Simulation summary

tetragonal MoRuV (No. 129), (001) surface, thickness t = 9.2 Å by r2SCAN+SOC (remark: doubtful: it includes the strain energy of another functional's geometry) -> specific surface energy 2.12 J m⁻²
trigonal B3GaN3P (No. 156), (11-20) surface, thickness t = 4.3 Å by HSE06 -> specific surface energy 0.69 J m⁻²
tetragonal AuCuZr (No. 107), (100) surface, thickness t = 3.4 Å by r2SCAN -> specific surface energy 1.78 J m⁻²
In2Te3 (R-3c), (10-11) surface, 9.2 Å film by PBEsol -> specific surface energy 0.05 J m⁻²
rhombohedral C4TiVZr2 (No. 160), (11-20) surface, thickness t = 7.9 Å by HSE06 (remark: doubtful: it includes the strain energy of another functional's geometry) -> specific surface energy 3.11 J m⁻²
AgIn2Sn2 (I4mm), (110) surface, 11.5 Å film by HISS (remark: doubtful: it includes the strain energy of another functional's geometry) -> specific surface energy 0.38 J m⁻²
hexagonal InPd3 (No. 194), (10-10) surface, thickness t = 9.8 Å by r2SCAN -> specific surface energy 1.24 J m⁻²
CaCoNiSi2 (I-4m2), (100) surface, 7.7 Å film by HSE06 (remark: doubtful: it includes the strain energy of another functional's geometry) -> specific surface energy 1.57 J m⁻²
orthorhombic Nb2Si6Ti (No. 21), (001) surface, thickness t = 19.7 Å by r2SCAN+SOC -> specific surface energy 2.37 J m⁻²
rhombohedral LaSeSrTe (No. 160), (11-20) surface, thickness t = 11.0 Å by r2SCAN -> specific surface energy 0.76 J m⁻²
orthorhombic BaCu2Si (No. 59), (010) surface, thickness t = 13.1 Å by vdW-DF3-opt2 -> specific surface energy 1.02 J m⁻²
orthorhombic Cd4HgS3Se2 (No. 44), (100) surface, thickness t = 8.4 Å by PBEsol -> specific surface energy 0.34 J m⁻²